First-principles data

| Crystal | Space group | System | Functional | Remark | Result |
|---|---|---|---|---|---|
| CaRu2As2 | I4/mmm | structure optimized with r2SCAN | LAK + Boltzmann transport with a constant mean free path | the same calculation in r2SCAN missed its lab check | low-field ordinary Hall constant at 295 K for a field applied along the a direction (positive if hole-like) 2.59 ×10⁻¹⁰ m³/C; low-field ordinary RH (295 K, H ∥ c) -4.35 ×10⁻¹⁰ m³/C; low-field ordinary Hall constant at 295 K, averaged over field directions (positive if hole-like) 0.279 ×10⁻¹⁰ m³/C |
| amorphous oxide with a metal composition of In:Ga:Zn = 2:1:2 | - | O atom (bonded to 2 In and 2 Zn; 3.56 Å from the defect) at interstitial H (charge -1; as a hydroxyl; nearest metals Zn at 2.6 Å, In at 2.7 Å, In at 2.7 Å, Zn at 2.9 Å and In at 2.9 Å) | LAK on r2SCAN geometries | such values missed their lab check; a learned potential made the glass; it may ionize in a larger cell; metals trap two of the electrons, and in HSE06 such forms are almost never as stable as charge +1; the sign means little, as η is near 1 | nuclear quadrupole coupling constant C_Q of ¹⁷O 1.67 MHz |
| clean Cu(111) surface | - | reaction HfCpCl3 → HfCl3* + C5H5* (HfCpCl3 = trichloro(cyclopentadienyl)hafnium), in-plane cell area 0.88 nm² | RPBE//r2SCAN+rVV10 | r2SCAN+rVV10 missed its lab check on barriers | activation barrier relative to the adsorbed state 1.25 eV; transition-state level, with the zero of energy at the separated reactants 2.42 eV |
| Nb single atom on pristine 1T-phase TiS2 monolayer, free-standing | - | - | RPBE on r2SCAN+rVV10 geometries | not checked against measurements; a trap on the path costs more to leave | energy barrier for passing through the monolayer from the landing site 1.12 eV |
| LuNiP | P6_3/mmc | structure optimized with r2SCAN | r2SCAN + spin-orbit coupling | - | a-axis ρ₀λ figure of merit in the constant-mean-free-path approximation 16.4 ×10⁻¹⁶ Ω m²; c-axis ρ₀λ figure of merit in the constant-mean-free-path approximation 17.4 ×10⁻¹⁶ Ω m²; resistivity times electron mean free path (same λ for all states, from the directional mean of the conductivity) 16.7 ×10⁻¹⁶ Ω m² |
| YNiSi | Pnma | r2SCAN structure, axes b < a < c | r²SCAN | - | specific Sharvin conductance, (111) plane 0.547 ×10¹⁵ S/m² |
| 5-coordinate surface site on α-AlF3(01-12) | - | reaction Al(hfac)* + 2 F* → Al vacancy + AlF2(hfac)(g) at a top Al atom (originally bonded to 5 F), 1.92 nm² slab cell | RPBE//r2SCAN+rVV10 | not checked against measurements | desorption energy of the etching product 2.17 eV |
| CoSi2 | - | (111) surface, fluorite structure, unreconstructed, terrace ending in a whole Si-Co-Si layer | GGA-PBEsol | not checked against measurements | γ_surf 1.75 J m-2 |
| C2H4 overlayer on the Si-terminated (011) face of IrSi (b < a < c axis setting) | - | slab cell with a surface area of 1.57 nm² | RPBE//rev-vdW-DF2 | not checked against measurements; a forced packing, past saturation; lies above a mixture of thinner and denser layers in rev-vdW-DF2 | average adsorption energy per adsorbate at a coverage of 5.7 nm⁻² (negative if bound) -0.17 eV |
| Mo native oxide, modeled as a-MoO3 with 4.1 OH/nm² | - | reaction Hf(NMe2)4 → Hf(NMe2)3* + NMe2* (Hf(NMe2)4 = tetrakis(dimethylamido)hafnium) at a full inhibitor layer of acetic acid (bound by AcOH + OH* → C2H3O2* + H2O; 4.1 per nm²), less one molecule per cell,, in-plane cell area 1.46 nm² | optB88-vdW//r2SCAN+rVV10 | not checked against measurements; a structure isn't fully relaxed; from a constrained structure, not a true saddle; one patch of a glass that a learned potential made; the reference layer relaxed to a lower form | transition-state level, with the zero of energy at the separated reactants -1.49 eV; change in transition-state energy due to the inhibitor (inhibited − uninhibited, most favorable site on each) -0.12 eV |
| amorphous oxide with a metal composition of In:Ga:Zn = 1:1:4 | - | O atom (neighbours Ga at 1.86 Å (which has 4 O), Zn at 1.94 Å (4 O), In at 2.21 Å (5 O); 2.61 Å from the defect) at an O vacancy (charge +2; the missing O was bonded to 2 In and 2 Zn; nearest metals Zn at 2.4 Å, In at 2.4 Å, In at 2.4 Å, Zn at 2.9 Å and Zn at 3.4 Å) | LAK on r2SCAN geometries | such values missed their lab check; a learned potential made the glass | nuclear quadrupole coupling constant C_Q of ¹⁷O 4.35 MHz; asymmetry ηQ of the quadrupole coupling tensor 0.33 |
| PH3 precursor or reactant on an unpassivated β-Ga2O3(010) surface | - | intact molecule, surface coverage 0.73 nm^-2 | HSE06-D3//r2SCAN+rVV10 | not checked against measurements; the surface is metastable, as it has a lower form | binding energy to the surface (negative if bound) -1.28 eV |
| BH2OC(CF3)(CHC(CF3)(O)) on Rh(211) | - | - | detailed balance with unit sticking on r2SCAN+rVV10//rev-vdW-DF2 | the same calculation in rev-vdW-DF2 missed its lab check on binding energies; the slab's lower magnetic state isn't used | log10 of the desorption rate constant in s⁻¹ at 200 °C -21.9; log10 of the desorption rate constant in s⁻¹ at 300 °C -14.9; log10 of the desorption rate constant in s⁻¹ at 400 °C -9.9 |
| α-cristobalite SiO2(101) slab with single (Q3) silanols at a coverage of 4.9 nm⁻² | - | O atom (in C3H9O3Si; bonded to 2 O) of the adsorbed product of the step O-SiMe3* + O3 → O-SiMe2(CH2-OOOH)* (earlier: SiMe3(NMe2) binds at O-H and loses NMe2 as HNMe2), adsorbate coverage of 0.61 per nm² | r2SCAN ΔSCF on r2SCAN+rVV10 geometries | its lab check passed, but had no case like this; the product may have lower forms; less sure, as electrons probably drifted into a level that the hole pulls down | BE(O 1s) relative to E_vac of the surface prior to adsorption (single-line experimental calibration) 540.50 eV; binding energy offset of the oxygen 1s photoemission peak from the substrate's own peak 2.53 eV; final-state component of the O 1s CLS (referenced to the substrate line) -0.53 eV |
| 4H-SiC | P63mc | Ir on Si's site, on the hexagonal site of Si, net spin 2 μB at charge -1 and 3 μB at charge -2 | DD-r2SCAN | - | (-1/-2) defect level above the top of the valence band 2.93 eV; (-1/-2) defect level below the bottom of the conduction band 0.57 eV |
| CCH2CH2C* dissociation to CCH2CHC* + H* at the (0001) surface of ruthenium | - | - | harmonic transition-state theory on RPBE//rev-vdW-DF2 | - | log10 of the forward rate coefficient in s⁻¹ at 200 °C 6.9; log10 of the forward rate coefficient in s⁻¹ at 300 °C 8.0; log10 of the forward rate coefficient in s⁻¹ at 400 °C 8.7; log10 of the reverse reaction rate per site in s⁻¹ at unit coverages and 300 °C 7.0 |